First-principles data

Q: What does a learned potential give for SnGe3Te4 (space group Pm-3m, No. 221) (pair: Ge Sn)?
A: The ML-potential energy change for the most favourable interchange of two atoms (ML-relaxed cells, not DFT-relaxed) is -0.17 eV and the MLIP energy of the most stable alternative ordering relative to the crystal (smallest cells, or any cell if clearly below the crystal, relaxed with the MLIP but not DFT) is -12 meV atom⁻¹.